ωB97X-D3(BJ) predicts that gaseous Y(iPr-fmd)2⁻ (singlet, anion of: bis(N,N'-diisopropylformamidinato)yttrium) (remark: a ground state's spin is unsure; more diffuse functions might bind the anion more; the ion is at best metastable) has a Y-N distance (center to ligand) of 2.385 Å, a smallest N-Y-N angle of 57 degrees and a largest N-Y-N angle of 142 degrees.
ωB97X-D3(BJ) predicts that gaseous Y(iPr-fmd)⁺ (doublet, cation of: (N,N'-diisopropylformamidinato)yttrium) has a Y-N distance (center to ligand) of 2.178 Å and a N-Y-N angle of 63 degrees.